First-principles data

Calculations on a (1 1 -2) slab of Sr2Ru3O10 [C2/m] with r²SCAN+rVV10 yield a surface energy of 0.91 J/m².

With r2SCAN, we obtain for a (2 1 0) slab of ordered Sc0.5In0.5N [Pna2_1] a surface energy of 1.61 J/m².

Calculations on a (1 0 0) slab of Rb2SbBr5 [I4mm] with r²SCAN+rVV10 yield a surface energy of 0.18 J/m².

Calculations on a (1 5 0) slab of Ti5Os [Cmmm] with r2SCAN yield a surface energy of 2.25 J/m².

With r2SCAN, we obtain for the (100) surface of Hf3TaGa2 [Fmm2] a surface energy of 2.24 J/m².

With r2SCAN, we obtain for a (1 0 1) slab of HfPdGe [Pnma] a surface energy of 2.04 J/m².

Calculations on a (1 0 0) slab of B1 LaS with PBEsol yield a surface energy of 0.65 J/m².

With r2SCAN, we obtain for a (1 0 3) slab of CaSc2Au3 [P4/mmm] a surface energy of 1.08 J/m².

Calculations on the (20-23) surface of Ti2Ni3Zn [P63/mmc] with r2SCAN yield a surface energy of 2.12 J/m².

With r²SCAN+rVV10, we obtain for a (0 1 1) slab of CaBiO3 [P2_1/c] a surface energy of 0.95 J/m².

With r²SCAN+rVV10, we obtain for a (0 1 1) slab of Ac2OsO6 [P2_1/c] a surface energy of 0.82 J/m².

Calculations on a (11-23) slab of Dy2MnIr3 [P6_3/mmc] with r2SCAN yield a surface energy of 1.97 J/m².